hydroxylated m-HfO₂(1̄11) with 2.3 terminal and 2.3 bridging OH groups per nm², band of the W-F stretch of F bonded to Hf and W (mixed with the Hf-F stretch of F bonded to Hf and W; skeletal bend at W bonded to five F and two O; one mode per cell) at the reacting site after the step O-H* + WF6 → O-WF5* + HF, 1.3 nm² supercell | DFT (PBEsol) (remark: such values missed their lab check in r2SCAN+rVV10; other bonds also changed, which the equation doesn't show; the product may have lower forms) | harmonic vibrational wavenumber ν̃ 391 cm^-1
hafnium silicate (HfSiO₄) (I4₁/amd, tetragonal), Mn interstitial | r2SCAN meta-GGA (remark: a lower state may be missing) | unpaired-spin count for q = -2 1 | unpaired-spin count for q = -3 0.0 | Mn local moment for q = +4 (PAW sphere) 2.73 Bohr magnetons | Mn local moment for q = +3 (PAW sphere) 3.60 Bohr magnetons | Mn local moment for q = +2 (PAW sphere) 4.36 Bohr magnetons | Mn local moment for q = +1 (PAW sphere) 3.76 Bohr magnetons
F on O's site in amorphous In-Ga-Zn oxide (In:Ga:Zn = 1:3:6), at an O site originally bonded to Ga at 1.82 Å, Zn at 1.87 Å, Zn at 1.94 Å | HSE06 hybrid DFT (remark: a learned potential made the glass; not checked against measurements; one site in one model) | Fermi level, counted upwards from the conduction band minimum, at which the ion takes two electrons and parts into a neutral O vacancy and a distant ion (charge +1) -0.09 eV
bilayer of GaSe-type In2SSe (S-In-In-Se from the bottom) on InSe midway between AbbA BaaB and AbbA CbbC stacking, stacking written from the bottom layer up, anion sites capitalized, lattice mismatch fully accommodated by strain | optB86b-vdW (remark: not checked against measurements; sensitive to the choice of valence shells) | ΔE relative to AbbA BaaB stacking 17.12 meV per unit cell | interlayer spacing d (between the facing atomic planes) 3.106 Å
Pt(CH2CHCH2)2 adsorbed on Si-terminated PtSi(011) (axes b < a < c) precovered with 3.8 N(CH3)2 per nm², 1.58 nm² surface supercell | RPBE//rev-vdW-DF2 (remark: the same calculation in rev-vdW-DF2 missed its lab check on clean surfaces; it binds differently on the clean surface) | adsorption energy relative to that on the clean surface (positive = destabilized) 3.62 eV
aqueous cleavage of the Si-O bond of Si(OH)2F-OH by two HF, explicit solvation by 3 extra waters, 1 molar etchant in preassociated form, associative channel | ωB97M-V/SMD//B3LYP-D4 (remark: this method missed its lab check) | gas-phase electronic energy component of the Gibbs free energy of activation at 25 °C 4.8 kJ mol⁻¹ | ΔΔG‡_solv (continuum model, 25 °C) -14.0 kJ mol⁻¹ | zero-point energy contribution to the Gibbs free energy of activation at 25 °C 3.9 kJ mol⁻¹ | thermal enthalpy term in the activation free energy at 25 °C -0.6 kJ mol⁻¹ | −TΔS contribution to ΔG‡ at 25 °C 50.6 kJ mol⁻¹
Cl-terminated Si₀.₅Ge₀.₅(100)-(2×1) surface with one Cl per dimer atom, etch step (*Ge)(*Si)SiCl2 + HCl(g) → (*Si)SiCl3 + *GeH (HCl breaking the Si-Ge back bond; once the site has reacted with 1 HCl), surface unit cell of 1.22 nm² | r2SCAN+rVV10 (remark: includes the strain of a crowded layer; one random arrangement of the alloy; other bonds change too) | ΔZPE of activation from the adsorbed state -0.08 eV | ZPE correction to the transition-state energy (vs. separated reactants) -0.05 eV
monoclinic (P21/c) HfO₂ with Al on 3.12% and Y on 3.12% of cation sites and compensating vacancies on 1.56% of O sites, zero pressure, one Hf₃₀AlYO₆₃ SQS | r2SCAN+rVV10 | density 9.828 g cm⁻³ | effective polar phonon frequency ω_eff 341 cm^-1
amorphous mixed oxide of indium, gallium and zinc in the atomic proportions 5:1:6, In atom (bonded to 6 O; 3.31 Å from the defect) at an O vacancy with one H 2.6 Å away (charge -1; as H on metal; the missing O was bonded to 2 In and 2 Zn; the metals nearest to the vacant site are In at 1.6 Å, In at 1.9 Å, Zn at 2.6 Å, Zn at 2.7 Å and Zn at 2.9 Å) | r2SCAN meta-GGA (remark: such values missed their lab check, which had only other elements; a learned potential made the glass; it may ionize in a larger cell; metals trap two of the electrons, and in HSE06 such forms are almost never as stable as charge +1; the sign means little, as η is near 1) | C_Q (e²qQ/h) of ¹¹⁵In -123 MHz | EFG tensor asymmetry 0.96
gaseous SnH2(PMe3), name: dihydrido(trimethylphosphine)tin | binary-encounter-Bethe (BEB) theory on Hartree-Fock orbitals with an ωB97M-V threshold (remark: this method missed its lab check) | maximum total electron-impact ionization cross section 17.6 Å²
polar o-phase (Pca21) Hf₀.₅Zr₀.₅O₂ (001) layer between two grounded Si-terminated CoSi₂ (001) contacts, 8 cation planes thick, ordered alloy, fluorite-type CoSi2 strained to fit the film, abrupt single-domain model, polarization counted from cubic fluorite, with 1/2 O removed and 1/2 N added for each outermost cation at its top interface, polarized toward the top interface | PBEsol on r2SCAN+rVV10 geometries (remark: not checked against measurements; the electrode is strained by up to 5.1%; includes any change in the interface's reconstruction) | energy change from the stoichiometric interface (relative to O2 and N2 at 0 K, uncorrected) 3.20 eV per O replaced
nickel (Ni) (Fm3̄m, cubic), under (110)[001] shear, all other stress components relaxed | DFT (PBEsol) | ε_⊥ (normal to the slip plane) at shear strain γ = 1.4% 0.0 % | ε_⊥ (normal to the slip plane) at shear strain γ = 3.5% 0.0 % | ε_⊥ (normal to the slip plane) at shear strain γ = 7% 0.0 % | ε_⊥ (normal to the slip plane) at shear strain γ = 10.5% 0.0 % | ε_⊥ (normal to the slip plane) at shear strain γ = 14% 0.0 %
zinc oxide (ZnO), O self-interstitial, total magnetic moment 1 μB for q = +1 and 0 μB for q = 0 | HSE06 hybrid DFT (remark: such energies were too low in their lab check) | vertical luminescence energy for conduction-band electron capture, initial defect charge +1 0.58 eV | vertical excitation energy from the VBM to the defect level, initial charge state +1 1.96 eV
rutile SnO2 (P42/mnm), Sc on Sn's site, charge +1, spin 1, about C2v symmetry, nucleus: Sn with 6 O at 2.00 to 2.18 Å, 2.18 Å from the atom with the most spin, mean of 2 alike | HSE06 hybrid DFT (remark: the isotropic part lacks core polarization) | A(¹¹⁹Sn) principal value (smallest in magnitude) 57.1 MHz | intermediate-magnitude principal value of the ¹¹⁹Sn hyperfine tensor 59.0 MHz | A(¹¹⁹Sn) principal value (largest in magnitude) 65.2 MHz
interstitial H near the interface of Al2O3 on Si(001), 7.9 Å into the Si from interface 2, the lower (001) face of Si against Al2O3, bonded to 2 Si at charge +1, bonded to 1 Si at charge -1, Fermi level at the VBM of Si, against H2 molecules | HSE06 hybrid DFT (remark: one site in one model; not checked against measurements) | E_form(q = 0) 1.76 eV | E_form(q = -1) 2.45 eV
clean (111) surface of aluminum, C atom (bonded to H, 2 C and Co; one of 2 alike) of intact adsorbed CoCp(CO)2, at a coverage of 0.91/nm² | PBEsol ΔSCF on r2SCAN+rVV10 geometries (remark: not checked against measurements; partly dissociated, with a bond stretched by over 18%) | core-level C 1s binding-energy shift (relative to C bonded to H, 2 C and Co in gaseous CoCp(CO)2, after adding the adsorbate-free surface's work function) -2.56 eV
loss of one H atom from adsorbed HCOOH to the Ru(0001) surface, leaving COOH* and H*, at a CH₂CHCH₂ precoverage of 2.9 per nm², 1.02 nm² surface supercell | optB88-vdW//rev-vdW-DF2 (remark: the same calculation in rev-vdW-DF2 missed its lab check on clean surfaces' barriers) | forward activation barrier from the adsorbed reactant 0.60 eV | reverse activation energy relative to the separately adsorbed products 1.11 eV | transition-state energy relative to that on the clean surface, both referenced to the gas phase 0.23 eV
the reaction Cu(P(CH3)3)(acac)* → Cu(CH3C(O)CHC(CH2)O)(P(CH3)3)* + H* on Al-terminated θ-CuAl2(001) precovered with 2.7 CH3CH(CH2)CH3 per nm², 1.83 nm² cell, acac: acetylacetonate | rev-vdW-DF2 (remark: this method missed its lab check on clean surfaces' barriers; the surface itself rearranges; the layer rearranges into a higher form than its reference, and a lower one may exist; the search may have missed a lower arrangement of the layer) | transition-state energy referenced to the vapor-phase reactant -1.88 eV | transition-state energy relative to that on the clean surface, both referenced to the gas phase 0.09 eV
ordered Hf₀.₅Zr₀.₅O₂ (Pc, monoclinic), N interstitial, total magnetization (μB): 1 for q = +4, 0 for q = +3, metastable minimum for q = +3 | HISS (remark: one charge is never the lowest (negative U); an unsure charge correction; such barriers missed their lab check, and real ones can be far lower) | classical barrier to electron trapping by the defect in charge state +4, from configuration-coordinate curves 2.24 eV | electron capture barrier from Marcus theory (initial charge state +4) 1.49 eV
solid Mn(C6H5O)(CO)3 (C6H5O has SMILES [O-]C=C1C=CC=C1), molecular crystal, sp. gr. P21/c, Z(primitive) = 4 | r2SCAN+rVV10//rev-vdW-DF2 (remark: the same calculation in rev-vdW-DF2 missed its lab check on differences between like compounds) | electronic sublimation energy (no vibrational corrections) 110.3 kJ mol⁻¹ | enthalpy of sublimation at 298 K 104.3 kJ mol⁻¹
zirconium disilicide (ZrSi₂) (Cmcm, orthorhombic), C49-type, c < a < b, shear on the (100) plane in the [001] direction, all other stresses relaxed | r2SCAN meta-GGA (remark: past the first instability in r2SCAN) | ε_⊥ (normal to the slip plane) at shear strain γ = 14% 2.4 % | ε_⊥ (normal to the slip plane) at shear strain γ = 17.5% 3.6 % | ε_⊥ (normal to the slip plane) at shear strain γ = 21% 5.2 % | ε_⊥ (normal to the slip plane) at shear strain γ = 24.5% 6.7 % | ε_⊥ (normal to the slip plane) at shear strain γ = 28% 8.3 %
gaseous Mo(tBu)Cl5, name: (tert-butyl)pentachloromolybdenum | binary-encounter-Bethe (BEB) theory on G0W0 levels//ωB97X-D3(BJ) (remark: not checked against measurements) | Maxwellian-averaged ionization rate coefficient at an electron temperature of 2 eV 8.5e-16 m³/s | Maxwellian-averaged ionization rate coefficient at an electron temperature of 3 eV 7.3e-15 m³/s | Maxwellian-averaged ionization rate coefficient at an electron temperature of 5 eV 4.9e-14 m³/s | Maxwellian-averaged ionization rate coefficient at an electron temperature of 10 eV 2.5e-13 m³/s
clean amorphous Al₂O₃ surface, surface O atom (bonded to 2 Al, and to Zn of the adsorbate; 0.3 Å below the adsorbate-free surface's top heavy atom) beside intact adsorbed ZnEt2, at a coverage of 0.90/nm² | r2SCAN+rVV10 (remark: one small patch, and a learned potential made the glass; at best metastable, as a reacted form is lower; a bond of the surface opens) | minimum O–Al bond length 1.71 Å | longest O-Al bond distance 1.86 Å | O–Zn bond length to the adsorbate 2.07 Å
Ce dopant on the Zr site at the 180° (010) domain wall in orthorhombic Pca2_1 ZrO₂, Pbca-type wall (tetragonal X_2⁻ mode changes sign, polar layers in register), net charge 0, defect at fractional position (0, 0, 0) of the nonpolar parent, wall area 54 Å² per defect | PBEsol on r2SCAN+rVV10 geometries (remark: not checked against measurements) | E_bind (defect–wall, positive when attractive) 0.014 eV | absolute domain-to-domain energy difference of the defect 0.000 eV
gallium arsenide (GaAs), Sn atom occupying a Ga lattice site paired with a H interstitial, q = 0 | r2SCAN meta-GGA (remark: such values missed their lab check, which had only other elements; one k-point can split like atoms by about 0.3 eV) | initial-state E_B(defective) − E_B(pristine) for Ga 2p, averaged over 3 atoms 3.0 Å from the defect center -0.03 eV | initial-state E_B(defective) − E_B(pristine) for Ga 2p, averaged over 4 atoms 4.3 Å from the defect center -0.01 eV
rhodium aluminide (RhAl) (Pm3̄m, cubic), titanium impurity atoms dissolved, rich limits from the elemental reference phases or the onset of spontaneous vacancy formation, neglecting secondary compound phases | optB86b-vdW on r2SCAN geometries (remark: the same calculation in r2SCAN missed its lab check) | Rh-rich equilibrium activation enthalpy of diffusion via V_Al, with its most stable site as the zero of energy 2.61 eV | Q (V_Al mechanism, equilibrium, Al-rich, from the most stable site) 4.34 eV
carbon (C) (Fd3̄m, cubic), Be at a substitutional site paired with a C vacancy, charge +1, spin 1/2, about Cs symmetry, nucleus: C with 4 C at 1.54 to 1.56 Å, 2.43 Å from the atom with the most spin, mean of 2 alike | HSE06 hybrid DFT (remark: may not be the lowest state of this charge) | isotropic HFCC for ¹³C 14.4 MHz | b(¹³C) (where A∥ = a + 2b) 2.82 MHz | integrated spin magnetization in the atom's Voronoi volume 0.021 electrons | s contribution to the site's PAW-sphere spin magnetisation 0.002 electrons | site-projected net spin of p character (PAW sphere) 0.014 electrons
amorphous ZrF₄ (a-ZrF₄), reaction Zr* + 4 F* + SiH4(g) → Zr vacancy + ZrHF3(g) + SiH3F(g) at a top Zr atom (originally bonded to 6 F), surface unit cell of 1.39 nm² | ωB97M-V//r2SCAN+rVV10 (remark: r2SCAN+rVV10 missed its lab check on which materials etch; one site of one small amorphous model) | energy of the overall reaction per atom removed 3.98 eV
rhodium silicide (RhSi) (Pnma, orthorhombic), rhodium atoms randomly occupying silicon lattice sites, Si-site fraction 24%, overall site fraction 12.0/100, no phonons, direction-averaged | LDA + Kubo-Greenwood on PBEsol geometries (remark: may be somewhat high, as the method gives the perfect crystal a resistivity too; the host has few or slow carriers, so it may be off severalfold; the lattice partly rebuilt itself on relaxing; a cell changed shape, which a film might not allow; not fully relaxed) | residual electrical resistivity 177 μΩ cm | residual resistivity per unit defect concentration 15 μΩ cm per % of sites
HfO₂ (tetragonal, P42/nmc) with 1.56% of the anions replaced by S, Hf₃₂O₆₃S supercell, cell shape and volume relaxed to zero stress | DFT (PBEsol) (remark: not checked against measurements; the tetragonal cell is distorted, and is tetragonal only on average) | shortest pseudocubic lattice parameter 5.093 Å | intermediate pseudocubic lattice constant 5.108 Å | long-axis lattice parameter of the pseudocubic cell 5.249 Å
alpha-beryllium oxide, Pb atom occupying a Be lattice site | HSE06 hybrid DFT (remark: spin-orbit coupling matters here, and is left out; the host's gap may be too narrow) | ε(2+/+) − E_v 2.88 eV | E_c − ε(2+/+) 6.68 eV | ε(+/0) − E_v 3.66 eV | E_c − ε(+/0) 5.91 eV | ε(0/−) − E_v 7.89 eV | E_c − ε(0/−) 1.67 eV
α-PbO2-type TiO2 with 4 V for Ti and 1 Ti vacancy in 16 formula units, most favorable arrangement found, C2 symmetry, no external stress | r2SCAN+rVV10 (remark: not checked against measurements; the α-PbO2-type cell's phonons weren't tested) | length of the shortest cell axis 4.506 Å | length of the intermediate cell axis 4.877 Å | largest of the lattice constants a, b and c 5.498 Å | volume per formula unit 30.20 Å³ | largest atomic shift from an ideal position 0.24 Å